Calculated properties

1. PtAl2 (Fm-3m), Co migration by the vacancy mechanism, on Al's site, paired with a vacancy of Al: PBEsol on r2SCAN geometries magnetic moment of the cobalt atom in the minimum-energy configuration 0 μB